formula	space group	system	functional	remark	surface energy [J/m2]
SrMg2PtGa	I4mm	(100) surface, 8.7 Å film	HISS+SOC	doubtful: it includes the strain energy of another functional's geometry	0.88